First-principles data

1. B1 N1 (F$\bar{4}$3m), vacancy-H pair ($\mathrm{V_{N}}$–$\mathrm{H_{i}}$), trigonal C_3v center, charge q = 0: PBEsol at r2SCAN's lattice d(H–B) at the defect 1.123 Å